Simulation summary

Cd₂HgS₃ in Cmc2₁ by r2SCAN+rVV10 shifted to the HSE06 gap -> a-axis refractive index at 589 nm 2.62, RI at 589 nm (along b) 2.63, refractive index nc at 589 nm 2.67
La₆Zn₅ in Immm by r2SCAN -> reflectance at 450 nm 61 %, reflectance at 550 nm 61 %, reflectance at 633 nm 61 %, reflectance at 650 nm 61 %
Ba₂PdSb₂ in C2/m by r2SCAN+rVV10 -> rigidity modulus 21.3 GPa, Young's modulus of elasticity 54.9 GPa, Poisson's ratio ν 0.29, mass density 6.20 g cm⁻³, modulus of hydrostatic compression 43.3 GPa, universal elastic anisotropy index 0.23
CuInS₅Sb₂ in Cmc2₁ by r2SCAN -> a-axis hole effective mass 0.52 m_0, mh* (∥ c) 1.4 m_0